Calculated properties

We ran DFT (PBEsol) on S2 Si1 [No. 154] and found that its formation energy per atom is -0.6 eV atom⁻¹. In experiments on S2 Si1 (Ibam), the formation enthalpy is -250.6 kJ/mol (298 K). We ran optB88-vdW on a neutral Ba vacancy (V<sub>Ba</sub>) in bcc Ba (32 atoms per supercell, pure elements as reference) (remark: doubtful: it includes the strain energy of another functional's geometry) and found that its defect formation enthalpy ΔH<sub>f</sub> is 1.1 eV.